DFT results

Within PBEsol on HSE06 geometries, Cd on Ga's site next to Fe on Ga's site in wurtzite GaN (P63mc) (charge 0, spin 2, about C1 symmetry, nucleus: Ga with 4 N at 1.93 to 1.95 Å, 3.23 Å from the atom with the most spin) (remark: the isotropic part lacks core polarization) is found to have an A_iso(⁶⁹Ga) of 21.2 MHz and a Ga-69 dipolar hyperfine constant A_dip (A∥ = A_iso + 2A_dip) of 2.36 MHz.
Within PBEsol on HSE06 geometries, technetium on the gallium site in cubic GaP (charge -1, spin 1/2, about C3v symmetry, nucleus: Ga with 4 P at 2.34 to 2.37 Å, 3.93 Å from the atom with the most spin, mean of 3 alike) (remark: the isotropic part lacks core polarization) is found to have an A_iso(⁶⁹Ga) of 261 MHz and a Ga-69 dipolar hyperfine constant A_dip (A∥ = A_iso + 2A_dip) of 5.94 MHz.
Within DFT-HSE06, the gallium–gallium complex (Ga_{In}–Ga_{In}) in bixbyite In2O3 (charge +1, spin 1/2, on the In site with 6 O at a mean 2.18 Å and the In site with 6 O at a mean 2.19 Å, about C1 symmetry, nucleus: Ga with 5 O at 1.90 to 2.06 Å, part of the defect, 2.75 Å from the atom with the most spin) (remark: the isotropic part lacks core polarization) is found to have an A_iso(⁶⁹Ga) of -38.3 MHz and a Ga-69 dipolar hyperfine constant A_dip (A∥ = A_iso + 2A_dip) of -0.56 MHz.
The gallium–hydrogen complex (Ga_{As}–H_{i}) in zinc-blende GaAs (F-43m) (charge 0, spin 1/2, about Cs symmetry, nucleus: Ga with 1 H at 1.69 Å and 3 Ga at 2.37 to 2.57 Å, part of the defect and with the most spin) was studied in PBEsol on HSE06 geometries (remark: the isotropic part lacks core polarization), where its A_iso(⁶⁹Ga) equals -11.4 MHz and its Ga-69 dipolar hyperfine constant A_dip (A∥ = A_iso + 2A_dip) equals 56.8 MHz.
In on Ga's site next to a vacancy of Ga in β-Ga2O3 (C2/m) (charge -2, spin 1/2, on the Ga site with 4 O at a mean 1.84 Å and the Ga site with 6 O at a mean 2.00 Å, about Cs symmetry, nucleus: Ga with 4 O at 1.83 to 1.87 Å, 4.29 Å from the atom with the most spin) was studied in PBEsol on HSE06 geometries (remark: the isotropic part lacks core polarization), where its A_iso(⁶⁹Ga) equals -7.39 MHz and its Ga-69 dipolar hyperfine constant A_dip (A∥ = A_iso + 2A_dip) equals 0.46 MHz.
Within PBEsol on HSE06 geometries, Li on Zn's site next to Mg on Zn's site in InGaZnO4 (P2/m) (Ga and Zn ordered in rows, charge +1, spin 1, about Cs symmetry, nucleus: Ga with 4 O at 1.84 to 1.87 Å, 2.67 Å from the atom with the most spin, mean of 2 alike) (remark: the isotropic part lacks core polarization) is found to have an A_iso(⁶⁹Ga) of -11.7 MHz and a Ga-69 dipolar hyperfine constant A_dip (A∥ = A_iso + 2A_dip) of 0.18 MHz.